Computed values

Calculations on a C atom (in a molecule with no bond to the surface; bonded to 3 H and C; one of 3 alike) of intact adsorbed B(OEt)3 on α-cristobalite SiO2(101) with 4.9 Q³ silanols/nm² (0.61 nm⁻² coverage) with PBEsol ΔSCF on r²SCAN+rVV10 geometries (remark: its lab check passed, but had no case like this) yield a core-level C 1s binding energy (from the vacuum level of the adsorbate-free surface, calibrated to one measured line) of 290.70 eV.

Calculations on the reaction HF(g) → HF(surface, split or whole) on β-Si3N4(10-10) with 4.5 NH2 and 4.5 NH per nm², after adsorbing 1.5 HF per nm² (cell area 1.32 nm²) with RPBE//r²SCAN+rVV10 (remark: not checked against measurements) yield a mean reaction energy (from zero up to this coverage) of -1.29 eV and a mean reaction energy (from 0.8 per nm² up to this coverage) of -1.26 eV.

Calculations on copper at the coincidence-lattice interface of rhodium (111) with the nitrogen-terminated (0001) face of WC-type TaN (one solute atom per 1.00 nm², with TaN strained 1.5% and 1.5% to fit a 16:13 surface-cell match at 13.9° rotation) with PBEsol (remark: the same calculation in r2SCAN missed its lab check; an idealized interface, with no sites tried inside the TaN; the fracture surfaces are metastable) yield a Rice-Wang change in the work of separation per solute atom (negative if embrittling) (solute on the TaN fracture surface) of 0.65 eV.

With LAK ΔSCF on r²SCAN geometries, we obtain for an O atom (neighbours Ga at 1.84 Å (which has 4 O), Ga at 1.94 Å (3 O), Ga at 1.98 Å (3 O); 2.49 Å from the defect) at an O vacancy with one H 2.0 Å away (charge -1; as H on metal; the missing O was bonded to 3 Ga; the metals nearest to the vacant site are Ga at 1.2 Å, Ga at 1.5 Å, Ga at 2.9 Å, Ga at 3.3 Å and Ga at 3.5 Å) in non-crystalline Ga-Zn oxide of metal composition Ga:Zn = 5:1 (remark: not checked against measurements; a learned potential made the glass; metals trap two of the electrons; includes a lasting rearrangement of the glass; without the cell's charged background, about 0.2 eV higher per unit of positive charge) a core-level O 1s binding-energy shift (relative to its element's mean in the defect-free film) of 0.11 eV.

Calculations on polar o-HfO2 with 12.5% of the cations replaced by Gd and 3.12% of the O sites left vacant as compensation (+2% biaxial strain relative to the polar phase's (001) plane, lowest-energy orientation for this phase, one Hf28Gd4O62 SQS cell) with LDA (remark: not checked against measurements) yield a shortest edge of the pseudocubic cell of 4.963 Å, a middle edge of the pseudocubic cell of 5.124 Å and a longest edge of the pseudocubic cell of 5.302 Å.

With r²SCAN, we obtain for Ca on Ga's site next to P on N's site in wurtzite GaN (space group P63mc) (net spin 1 μB at charge 0 and 0 μB at charge -1) (remark: the pair isn't bound at some charges; from an extrapolated curve; such barriers missed their lab check, and real ones can be far lower) a classical capture barrier from the configuration-coordinate curves (hole capture at charge -1) of 0.06 eV.

With ωB97X-D3(BJ), we obtain for the gas-phase protolysis of the molybdenum complex Mo(N(CH3)2)4 by N2H4 to give Mo(N(CH3)2)3(NH2NH) + HN(CH3)2 a Mo-N distance (new bond in the first product) of 2.01 Å, a Mo-N Mayer bond order (new bond in the first product) of 1.28, a Hirshfeld charge on the Mo in the first product of 0.62 e, a H-N distance (new bond in the second product) of 1.01 Å and a H-N Mayer bond order (new bond in the second product) of 0.98.

With optB88-vdW//rev-vdW-DF2, we obtain for Ru(CH3C(O)CHC(CH2)O)(acac) adsorbed on Al/Ru-terminated RuAl(110) (acac: acetylacetonate) (remark: the same calculation in rev-vdW-DF2 missed its lab check) a formation energy (against Ru(s), CH4(g), H2O(g) and H2(g)) of 8.97 eV.

Calculations on CH2CH2OH* on O-precovered Ru(0001), 9.8 O nm⁻² (A = 1.02 nm²) with optB88-vdW//rev-vdW-DF2 (remark: the same calculation in rev-vdW-DF2 missed its lab check on clean surfaces) yield a formation energy (against CH4(g), H2O(g) and H2(g)) of 1.29 eV and a change in adsorption energy from the clean surface (positive if weaker) of 0.07 eV.

Calculations on the band of the antisymmetric Al-O stretch of O bonded to three Al and Hf (mixed with the Al-O stretch of O bonded to three Al and Hf; Hf-O stretch of O bonded to three Al and Hf; the lower in wavenumber of 2 such; one mode per cell) at the reacting site before the step HfCl3* → HfCl2* + Cl* (earlier: HfCl4 dissociates at its bond to Cl) on clean α-Al2O3(0001) surface (simulation cell of 1.4 nm²) with r²SCAN+rVV10 (remark: other bonds also changed, which the equation doesn't show) yield a mean length of the stretching bonds of 1.826 Å, a Cartesian force constant between the bond's two atoms (along the bond) of 9.3 eV/Å² and a share of the named motion in the band of 31 %.

Calculations on an N atom (in C4H12N2Si; bonded to 2 C and Si) of reacted SiH2(NMe2)2 (split into C4H12N2Si (on Ir) and 2 × H (on Ir)) on clean Ir(111) (0.98 nm⁻² coverage) with RPBE ΔSCF on r²SCAN+rVV10 geometries (remark: its lab check passed, but had no case like this; other products may be lower) yield a core-level N 1s binding energy (from the Fermi level, calibrated to one measured line) of 398.22 eV.

Calculations on a Ga atom (neighbours O at 1.90, 1.90, 1.93, 2.01 and 2.03 Å; nearest metal Ga at 2.86 Å; 3.57 Å from the defect) at an O vacancy (charge +2; the missing O was bonded to 3 Ga; nearest metals Ga at 1.4 Å, Ga at 2.0 Å, Ga at 2.3 Å, Ga at 2.7 Å and Ga at 3.3 Å) in amorphous Ga2O3 (a-Ga2O3) with r²SCAN ΔSCF (remark: not checked against measurements; a learned potential made the glass; without the cell's charged background, about 0.2 eV higher per unit of positive charge) yield a core-level Ga 2p binding-energy shift (relative to its element's mean in the defect-free film) of -0.07 eV.

With harmonic transition-state theory on RPBE//rev-vdW-DF2, we obtain for the dissociation of Mo(NH2)(HI)I3* into Mo(NH2)I3* and HI* on Mo/N-terminated β-Mo2N(001) (remark: the program warned about an electronic state; only an estimate, as no saddle converged) a log10 of the forward rate constant in s⁻¹ (200 °C) of 12.4, a log10 of the forward rate constant in s⁻¹ (300 °C) of 12.5 and a log10 of the forward rate constant in s⁻¹ (400 °C) of 12.5.

Calculations on cobalt diffusing through bulk copper with RPBE+D4 (remark: the same calculation in r2SCAN missed its lab check) yield an energy of the substitutional Co above the most stable state of Co there of 0.00 eV and an energy of the pair of substitutional Co and a vacancy on Cu sites above the most stable state of Co there of 1.70 eV.

Calculations on the Ni(Me-amd)2 + N2O thermal ALD process for Ni on Ni(111) (doses: 10 Pa for 2 s then 100 Pa for 10 s, with 5 s purges, Me-amd: N,N'-dimethylacetamidinate) with a mean-field microkinetic model on rev-vdW-DF2 (worse than guessing on published processes) (remark: this model missed its lab check; may miss an oxide, with no Hubbard U; the model has no sink for the precursor's carbon, so any that stays limits growth; rests on which adsorbates are assumed to crowd each other; the precursor may go on decomposing, so the real window may end far lower; the film may be impure) yield a lowest temperature of the ALD window (scanned from 50 to 400 °C) of 275 °C.

With r²SCAN on HSE06 geometries, we obtain for an O substitutional on N paired with a S substitutional on N in wurtzite AlN (charge +1, spin 1/2, about C1 symmetry, nucleus: O with 4 Al at 1.87 to 2.04 Å, part of the defect, 1.97 Å from the atom with the most spin) (remark: this charge is never the stable one; in a test radical the isotropic part was over 25% off the all-electron value) an isotropic ¹⁷O hyperfine coupling a of -182 MHz and an axial ¹⁷O hyperfine coupling b (A∥ = a + 2b) of -10.6 MHz.

With LDA on r²SCAN+rVV10 geometries, we obtain for polar o-phase (Pca21) Hf0.5Zr0.5O2(001) with RuAl(110) top and bottom contacts shorted together (8 cation planes thick, ordered alloy, CsCl-type RuAl strained to fit the film, abrupt single-domain model, polarization counted from cubic fluorite, with 1 O removed for each outermost cation at its top interface, polarized toward the top interface) (remark: not checked against measurements; includes any change in the interface's reconstruction) an energy change from the stoichiometric interface (relative to O2 at 0 K, uncorrected) of 4.41 eV per O removed.

With rev-vdW-DF2, we obtain for SiHBr2/MoSi2(10-11) (hexagonal phase, Si termination) (remark: the surface itself rearranges; a bond is so stretched that an adsorbate may be little more than its pieces; some starts fell apart, so it may be short-lived) a shortest bond from adsorbate Br to surface Mo of 2.75 Å, a Si-H bond length within the adsorbate of 1.50 Å and a Si-Br bond length within the adsorbate of 2.29 Å.

Calculations on interstitial H near the interface of SiO2 on Ge(001) (2.4 Å into the amorphous SiO2 from interface 2, bonded to 1 O at charge +1, bonded to 1 H at charge -1, Fermi level at the VBM of Ge, against H2 molecules) with r²SCAN (remark: one site in one model; the defect moves or rebonds away from this site; not checked against measurements) yield a formation energy (charge 0) of 1.26 eV and a formation energy (charge -1) of 0.39 eV.

With r²SCAN+rVV10, we obtain for a surface Ga atom (bonded to 3 As, and to O of the adsorbate; 0.3 Å below the adsorbate-free surface's top heavy atom) beside the adsorbed product of the step MeOH → OMe* + H* (MeOH dissociates at a bond to H) on bare GaAs(110) (coverage 0.74 per nm²) (remark: the product may have lower forms) a shortest bond length Ga-As of 2.43 Å, a longest bond length Ga-As of 2.57 Å and a bond length Ga-O (to the adsorbate) of 1.81 Å.

With RPBE//rev-vdW-DF2, we obtain for Al(acac)(CH3)2(ads) → Al(acac)(CH3)(ads) + CH3(ads) on Mo(111) (acac: acetylacetonate) (remark: this method puts whole depositions too far uphill) a reaction energy (each species adsorbed separately) of -0.29 eV.

Calculations on the prereaction complex for the ligand exchange HfI4(g) + Ga(CH3)3(g) → Hf(CH3)I3(g) + Ga(CH3)2I(g) (2S+1 = 1) with ωB97X-D3(BJ) yield a Hf-I distance (bond that the reaction breaks) of 2.86 Å, a Hf-I Mayer bond order (bond that the reaction breaks) of 0.70, a Ga-C distance (bond that the reaction breaks) of 2.03 Å, a Ga-C Mayer bond order (bond that the reaction breaks) of 0.81, a Hf-C distance (bond that the reaction forms) of 2.66 Å and a Hf-C Mayer bond order (bond that the reaction forms) of 0.34.

Calculations on the SiI2-elimination step cyclo[CH(SiI2)CHCHCHCH]* → (Cp)* + SiI2* on a Si/Ti-terminated C54-TiSi2(131) slab (cell axes ordered a < b < c) with harmonic transition-state theory on rev-vdW-DF2 (remark: this method missed its lab check on barriers) yield a log10 of the forward rate constant in s⁻¹ (200 °C) of 6.2, a log10 of the forward rate constant in s⁻¹ (300 °C) of 7.4, a log10 of the forward rate constant in s⁻¹ (400 °C) of 8.3 and a log10 of the backward rate constant in s⁻¹ (300 °C, per site at unit coverages) of 1.1.

With harmonic transition-state theory on rev-vdW-DF2, we obtain for SiH2I2(ads) → SiHI2(ads) + H(ads) on acac-precovered (2.6 nm⁻²) Co/Si-terminated CoSi(100) (1.56 nm² cell, acac: acetylacetonate) (remark: this method missed its lab check on clean surfaces' barriers) a log10 of the backward rate constant in s⁻¹ (300 °C, per site at unit coverages) of 10.4 and a log10 of the reaction probability per collision from the gas (300 °C, if the layer doesn't block it) of 0.0.